Compound; System; Theory; Remark; Result
clean W(110) surface; "reaction Hf(NMe2)4 → C8H23HfN4* + H* (by C-H scission; Hf(NMe2)4 = tetrakis(dimethylamido)hafnium) at a full inhibitor layer of butyl(dimethylamino)dimethylsilane (bound by SiMe2(nBu)(NMe2) → SiC8H20N* + ½ H2; 2.0 per nm²), less one molecule per cell,, 1.48 nm² surface unit cell"; r2SCAN+rVV10; not checked against measurements; "transition-state energy relative to the separated reactants -0.17 eV; Ea from the adsorbed state 0.70 eV; TS energy on the inhibited surface relative to that on the uninhibited surface, each at its best site 3.45 eV"
model SiOCH: methylated a-SiO₂, 2.8 Si-CH₃ nm⁻², 1.4 OH nm⁻²; "reaction [C4H10O3P]* + Ru(tmm)(CO)3 → [C4H10O3P]Ru(tmm)(CO)2* + CO (Ru(tmm)(CO)3 = tricarbonyl(trimethylenemethane)ruthenium) at a full inhibitor layer of butylphosphonic acid (bound by BuPO3H2 + OH* → PC4H10O3* + H2O; 0.7 per nm²), 1.45 nm² surface unit cell"; ωB97M-V//r2SCAN+rVV10; "not checked against measurements; an unconfirmed saddle; one patch of a glass that a learned potential made; the slab may have a lower form"; "transition-state energy relative to the separated reactants 1.27 eV; Ea from the adsorbed state 1.91 eV"
amorphous Al₂O₃ with 7.2 OH per 100 Å² of surface; "reaction O-H* + Ru(EtCp)2 → O-Ru(EtCp)* + EtCpH (Ru(EtCp)2 = bis(ethylcyclopentadienyl)ruthenium) at a full inhibitor layer of bis(dimethylamino)dimethylsilane (bound by SiMe2(NMe2)2 + H* → SiC4H12N* + C2H7N; 1.8 per nm²), 1.11 nm² surface unit cell"; rev-vdW-DF2//r2SCAN+rVV10; "not checked against measurements; one patch of a glass that a learned potential made; the slab has a lower form"; "transition-state energy relative to the separated reactants 2.78 eV; Ea from the adsorbed state 3.44 eV; TS energy on the inhibited surface relative to that on the uninhibited surface, each at its best site 1.84 eV; adsorbed-product state energy with respect to the isolated reactants 2.40 eV; ΔE, separated reactants → separated products 2.99 eV"
clean Ru(0001) surface; "reaction Hf(MeCp)2Me(OMe) → C14H19HfO* + H* (by C-H scission; Hf(MeCp)2Me(OMe) = methoxo(methyl)bis(methylcyclopentadienyl)hafnium) at a full inhibitor layer of aniline (bound by aniline → C6H6N* + ½ H2; 1.9 per nm²), 1.57 nm² surface unit cell"; r2SCAN+rVV10; not checked against measurements; "transition-state energy relative to the separated reactants -0.56 eV; Ea from the adsorbed state 0.55 eV; TS energy on the inhibited surface relative to that on the uninhibited surface, each at its best site 1.76 eV; adsorbed-product state energy with respect to the isolated reactants -1.42 eV"
amorphous Si₃N₄ film surface with NH₂ and NH site densities of 4.3 and 4.3 nm⁻², respectively; "reaction N-H* + MoO2Cl2 → N-MoO2Cl* + HCl at a full inhibitor layer of methanesulfonic acid (bound by MeSO3H + NH2* → CH3SO3* + NH3; 3.4 per nm²), less one molecule per cell,, 1.16 nm² surface unit cell"; r2SCAN+rVV10; "not checked against measurements; its edge-sharing tetrahedra may be unusually reactive; one patch of a glass that a learned potential made; the slab has a lower form"; "transition-state energy relative to the separated reactants 0.54 eV; Ea from the adsorbed state 1.58 eV; adsorbed-product state energy with respect to the isolated reactants -0.10 eV; ΔE, separated reactants → separated products 0.25 eV"